DFT results

1. CuAu-I GaAlAs2, at 4 GPa: DD-PBE0 theoretical minimum direct band gap 1.830 eV